First-principles data

Zr4Si4Te2SeS (space group I4mm)
functional: HSE06
calculated band gap: 0.00 eV

WS2 (tungsten sulfide) (space group Pmn21)
functional: LDA
calculated band gap: 0.00 eV
experimental value: WS2 (P63/mmc): band gap 1.35 eV (indirect, bulk)

Co2Se2BrCl (space group P-1)
functional: HSE06
calculated band gap: 2.01 eV

Ta2W, (110) film, about 9 Å thick ({611} on the underlying cubic axes), with Mo for the outermost W
functional: r2SCAN
calculated band gap: 0.00 eV

CaMnF6 (calcium manganese fluoride) (space group C2/m), (100) surface, 3.9 Å thick film
functional: HSE06
calculated band gap: 4.62 eV

intermetallic Fe4Al3(101) (space group I4/mmm), 8.7 Å thick film
functional: HSE06
calculated band gap: 0.00 eV

Co2NiSi3, (11-20) film, about 8 Å thick ({110} on the underlying cubic axes), with Mn for the outermost Co
functional: r2SCAN
calculated band gap: 0.00 eV

rutile VO2 (space group P42/mnm), (110) surface, 6.4 Å film
functional: HSE06
remark: doubtful
calculated band gap: 1.90 eV
experimental value: bulk VO2 (P21/c): band gap 0.7 eV (300 K)

BaZnO2 (barium zinc oxide) (space group Pna21), (010) surface, 7.3 Å thick film
functional: HSE06
calculated band gap: 3.50 eV

BeCdHgTe3 (beryllium cadmium mercury telluride) (space group Cm), (010) surface, 8.7 Å thick film
functional: HISS+SOC
calculated band gap: 2.32 eV

intermetallic PdAu12In6(0001) (space group R-3), 8.0 Å thick film
functional: PBEsol
calculated band gap: 0.00 eV

HgZn4Te5 (space group I-4m2), (100) surface, 4.4 Å film
functional: HSEsol
calculated band gap: 2.54 eV

CdSn4Te5 (cadmium tin telluride) (space group I4), (110) surface, 20.9 Å thick film
functional: PBEsol
calculated band gap: 0.00 eV

intermetallic Nb3W(0001) (space group R-3m), 3.7 Å thick film
functional: PBEsol
calculated band gap: 0.00 eV

intermetallic MoPt2(110) (space group Immm), 13.5 Å thick film
functional: r2SCAN+SOC
calculated band gap: 0.00 eV

CaRh2Ge2 (calcium rhodium germanide) (space group P4/nmm), (100) surface, 4.2 Å thick film
functional: r2SCAN
calculated band gap: 0.00 eV

Pd7Cu4Ga (space group P-3m1)
functional: PBEsol
calculated band gap: 0.00 eV

Ag2ZnIn (space group I4/mmm), (100) surface, 6.2 Å film
functional: HSE06
calculated band gap: 0.00 eV

Ta2Ru (space group P4/mmm), (101) surface, 12.1 Å film
functional: TASK
calculated band gap: 0.00 eV

intermetallic Ba2Sr6Ca(001) (space group C2/m), 11.9 Å thick film
functional: PBEsol
calculated band gap: 0.00 eV

InP, (100) film, about 14 Å thick
functional: HSE06
calculated band gap: 1.84 eV

Zn5Pb3Si4 (zinc lead silicide) (space group P-43m)
functional: HSE06
calculated band gap: 0.00 eV

Pt7SnSb2 (platinum tin antimonide) (space group I4/mmm), (100) surface, 4.0 Å thick film
functional: PBEsol
calculated band gap: 0.00 eV

intermetallic Ta5W4Ru(110) (space group P4/mmm), 6.8 Å thick film
functional: HSE06
calculated band gap: 0.00 eV